- pair of neutral Ti and Fe atoms in vacuum, lowest state found, positive when the dipole vector (− to +) points toward Fe: scalar-relativistic r2SCAN net electric dipole at a pair distance of 0.2 Å 1.50 D, net electric dipole at a pair distance of 0.25 Å -2.27 D, net electric dipole at a pair distance of 0.3 Å -2.45 D, net electric dipole at a pair distance of 0.35 Å -2.58 D, net electric dipole at a pair distance of 0.4 Å 0.43 D, net electric dipole at a pair distance of 0.45 Å 2.61 D
- gaseous RhF2: PBE0-D3(BJ) molecular dipole 0.00 D, HOMO energy level -8.40 eV, calculated HOMO-LUMO energy gap 4.02 eV, E_ZPE 9.7 kJ mol⁻¹, standard molar entropy at 298 K 271 J/(mol K), harmonic wavenumber of the strongest infrared band 703 cm^-1
- gaseous MoO(OSiF(OSiH3)2)F3: ωB97X-D3(BJ) μ_tot 1.48 D
- gaseous MoPhF5: PBE0-D3(BJ) molecular dipole 4.16 D, HOMO energy level -8.12 eV, calculated HOMO-LUMO energy gap 3.44 eV, E_ZPE 270.7 kJ mol⁻¹, standard molar entropy at 298 K 460 J/(mol K), harmonic wavenumber of the strongest infrared band 722 cm^-1
- gaseous Ir(thd), name: (2,2,6,6-tetramethyl-3,5-heptanedionato)iridium: ωB97M-V without VV10//ωB97X-D3(BJ) μ_tot 2.20 D
- gaseous [Ba(NEtMe)2]2: PBE0-D3(BJ) molecular dipole 8.17 D, HOMO energy level -4.15 eV, calculated HOMO-LUMO energy gap 3.17 eV, E_ZPE 1134.7 kJ mol⁻¹, standard molar entropy at 298 K 787 J/(mol K), harmonic wavenumber of the strongest infrared band 2876 cm^-1
- gaseous RuS, name: ruthenium monosulfide: ωB97M-V without VV10//ωB97X-D3(BJ) μ_tot 4.56 D
- gaseous AlMe2(StBu), name: (tert-butanethiolato)dimethylaluminium: ωB97M-V without VV10//ωB97X-D3(BJ) μ_tot 1.67 D
- gaseous SiF3(OMe): PBE0-D3(BJ) molecular dipole 2.44 D, HOMO energy level -9.45 eV, calculated HOMO-LUMO energy gap 9.11 eV, E_ZPE 137.7 kJ mol⁻¹, standard molar entropy at 298 K 352 J/(mol K), harmonic wavenumber of the strongest infrared band 1232 cm^-1
- pair of neutral Mn and Hg atoms in vacuum, lowest state found, positive when the dipole vector (− to +) points toward Hg: scalar-relativistic r2SCAN net electric dipole at a pair distance of 0.3 Å -2.02 D, net electric dipole at a pair distance of 0.35 Å 1.81 D, net electric dipole at a pair distance of 0.4 Å 2.72 D, net electric dipole at a pair distance of 0.45 Å 3.05 D, net electric dipole at a pair distance of 0.5 Å 2.15 D, net electric dipole at a pair distance of 0.6 Å -0.37 D
- an isolated pair of neutral Se and Ir atoms, lowest electronic state found, positive if the Ir end is positive: scalar-relativistic r2SCAN net electric dipole at a pair distance of 0.35 Å -2.38 D, net electric dipole at a pair distance of 0.4 Å -1.14 D, net electric dipole at a pair distance of 0.45 Å -2.35 D, net electric dipole at a pair distance of 0.5 Å -4.15 D, net electric dipole at a pair distance of 0.6 Å -3.21 D, net electric dipole at a pair distance of 0.7 Å -2.63 D
- gaseous Si(NiPr2), name: (diisopropylamido)silicon: ωB97M-V without VV10//ωB97X-D3(BJ) μ_tot 2.35 D
- gaseous CF3: ωB97X-D3(BJ) μ_tot 0.29 D
- gaseous Hf(NHEt)(NMe2)3: PBE0-D3(BJ) molecular dipole 0.46 D, HOMO energy level -5.83 eV, calculated HOMO-LUMO energy gap 5.53 eV, E_ZPE 853.6 kJ mol⁻¹, standard molar entropy at 298 K 635 J/(mol K), harmonic wavenumber of the strongest infrared band 2963 cm^-1
- gaseous SeBr2, name: selenium dibromide: ωB97M-V without VV10//ωB97X-D3(BJ) μ_tot 0.72 D
- pair of neutral O and Pt atoms in vacuum, lowest state found, positive when the dipole vector (− to +) points toward Pt: scalar-relativistic r2SCAN net electric dipole at a pair distance of 0.5 Å -3.97 D, net electric dipole at a pair distance of 0.6 Å -3.18 D, net electric dipole at a pair distance of 0.7 Å -2.70 D, net electric dipole at a pair distance of 0.8 Å -2.74 D, net electric dipole at a pair distance of 0.9 Å -2.80 D, net electric dipole at a pair distance of 1 Å -2.50 D